- ZnPb$_3$Se$_4$ (space group Pm$\bar{3}$m, #221): r²SCAN (remark: doubtful: the cell and its end members may not have kept one structure) energy of mixing from PbSe and ZnSe in the Fm-3m structure 122.1 meV/atom